Computed values

Q: What does vdW-DF-C09 give for Sn3Ag2NiPd6 in C2/m, No. 12 (remark: doubtful: it includes the strain energy of another functional's geometry)?
A: The ΔH_mix relative to Pd2NiSn (P4/mmm) and Pd2AgSn (P4/mmm) is 10.62 meV/atom.